First-principles data

| compound | space group | system | method | result |
|---|---|---|---|---|
| monoclinic P8 Sr5 | C2/m | - | DFT-r2SCAN | LTC in the direction of easiest heat flow at 300 K from the phonon Boltzmann equation at the r2SCAN level 2.86 W/m·K |
| trigonal Al1 Cs1 O8 Se2 | P-3 | - | DFT-r2SCAN | LTC in the direction of easiest heat flow at 300 K from the phonon Boltzmann equation at the r2SCAN level 2.71 W/m·K |
| CuZn2GaS4 | I-42m | - | r2SCAN+rVV10 | LTC in the direction of easiest heat flow at 300 K from the phonon Boltzmann equation at the r2SCAN level 18.31 W/m·K |
| tetragonal Al2 As1 Bi1 | I-42d | - | r2SCAN+rVV10 | LTC in the direction of easiest heat flow at 300 K from the phonon Boltzmann equation at the r2SCAN level 20.34 W/m·K |
| tetragonal Cd2 Cu1 Ga1 S4 | I-42m | - | DFT-r2SCAN | LTC in the direction of easiest heat flow at 300 K from the phonon Boltzmann equation at the r2SCAN level 5.59 W/m·K |
| calcite-type GaBO3 | R-3c | - | DFT-r2SCAN | LTC in the direction of easiest heat flow at 300 K from the phonon Boltzmann equation at the r2SCAN level 17.51 W/m·K; increase in κL from natural abundance to isotopically pure at 300 K in r2SCAN 1.98 % |
| triclinic Cu2 Ge1 S3 Te1 Zn1 | P1 | temperature: 300 | DFT-r2SCAN | LTC in the direction of easiest heat flow at 300 K from the phonon Boltzmann equation at the r2SCAN level 6.66 W/m·K; average LTC at 300 K excluding isotope scattering, from r2SCAN Boltzmann transport calculations 6.46 W/m·K; Γ_4ph/Γ_total of heat-carrying phonons at 300 K (r2SCAN, BTE) 11.9 %; Λ50 at 300 K (phonon BTE, r2SCAN) 132.9 nm; lattice thermal conductivity κa at 300 K from r2SCAN BTE calculations 6.17 W/m·K; b-axis lattice thermal conductivity at 300 K from the Boltzmann transport equation with r2SCAN 6.44 W/m·K |
| orthorhombic As1 Li1 O4 Zn1 | Imma | - | DFT-r2SCAN | LTC in the direction of easiest heat flow at 300 K from the phonon Boltzmann equation at the r2SCAN level 10.23 W/m·K |
| cubic Al8 As7 Sb1 | F-43m | - | DFT-r2SCAN | LTC in the direction of easiest heat flow at 300 K from the phonon Boltzmann equation at the r2SCAN level 56.69 W/m·K |
| Sc6WO12 | R-3 | - | DFT-r2SCAN | LTC in the direction of easiest heat flow at 300 K from the phonon Boltzmann equation at the r2SCAN level 7.10 W/m·K |
| B1 BaTe | - | - | r2SCAN+rVV10 | LTC in the direction of easiest heat flow at 300 K from the phonon Boltzmann equation at the r2SCAN level 9.78 W/m·K |
| hexagonal CdTe | - | - | r2SCAN+rVV10 | LTC in the direction of easiest heat flow at 300 K from the phonon Boltzmann equation at the r2SCAN level 3.99 W/m·K |
| orthorhombic Cd1 La1 Rb1 Te3 | Cmcm | - | r2SCAN+rVV10 | LTC in the direction of easiest heat flow at 300 K from the phonon Boltzmann equation at the r2SCAN level 1.38 W/m·K |
| rhombohedral Cd1 Ga4 Sb4 Se1 | R3m | - | DFT-r2SCAN | LTC in the direction of easiest heat flow at 300 K from the phonon Boltzmann equation at the r2SCAN level 12.86 W/m·K |
| orthorhombic Be2 Mg1 Se3 | Cmc2_1 | temperature: 300, grain: 20 | DFT-r2SCAN | LTC in the direction of easiest heat flow at 300 K from the phonon Boltzmann equation at the r2SCAN level 21.29 W/m·K; average LTC at 300 K excluding isotope scattering, from r2SCAN Boltzmann transport calculations 22.58 W/m·K; Γ_4ph/Γ_total of heat-carrying phonons at 300 K (r2SCAN, BTE) 6.3 %; Λ50 at 300 K (phonon BTE, r2SCAN) 185.1 nm; lattice thermal conductivity κa at 300 K from r2SCAN BTE calculations 18.48 W/m·K; b-axis lattice thermal conductivity at 300 K from the Boltzmann transport equation with r2SCAN 20.94 W/m·K |
| orthorhombic MgSiN2 | - | - | DFT-r2SCAN | LTC in the direction of easiest heat flow at 300 K from the phonon Boltzmann equation at the r2SCAN level 60.92 W/m·K |